Calculations on the band of the antisymmetric deformation of CH3 bonded to C (12 modes per cell) at the reacting site after the step O-H* + Mo(NtBu)2(NMe2)2 → O-Mo(NtBu)2(NMe2)* + HNMe2 on hydroxylated α-cristobalite SiO2(101) (single silanols, 4.9 OH/nm²) (1.6 nm² cell) with GGA-PBEsol (remark: not checked against measurements; the product may have lower forms; rough, from few k-points) yield an in-plane infrared intensity I_x + I_y per cell of 39 km/mol.
Calculations on the band of the Ge-Si stretch of SiH2 bonded to Ge and Si (one mode per cell) at the reacting site after the step Si2H6(g) → Si2H5* + H* (at neighbouring atoms of two dimers in one row (bare Ge and bare Ge)) on clean 2×1-reconstructed Ge(001) surface (2.6 nm² cell) with GGA-PBEsol (remark: not checked against measurements; the product may have lower forms) yield a per-cell infrared absorption intensity for light polarized normal to the surface of 0.1 km/mol.
With GGA-PBEsol, we obtain for the band of the bend of GeH bonded to Ge and two Si (2 modes per cell) at the reacting site after the step Si-H* + HfCl4 → Si-HfCl3* + HCl on Si0.5Ge0.5(100)-(2×1) at 1 ML H coverage (one H on each dimer atom) (1.2 nm² cell) (remark: not checked against measurements; one random arrangement of the alloy; the product may have lower forms; rough, from few k-points) an in-plane infrared intensity I_x + I_y per cell of 730 km/mol.
Calculations on the band of the bend of NH bonded to two Si (the higher in wavenumber of 2 such; one mode per cell) at the reacting site after the step N-H* + SiMe3(NMe2) → N-SiMe3* + HNMe2 on dimerized Si(100)-(2×1) slab with one Si–NH2 and one Si–H bond per dimer (all Si–NH2 on the same side of the row) (1.2 nm² cell) with r2SCAN+rVV10 (remark: not checked against measurements; this method's intensities are noisy on Si and Ge, and weak ones by twofold or more; the product may have lower forms) yield a per-cell infrared absorption intensity for light polarized normal to the surface of 38 km/mol.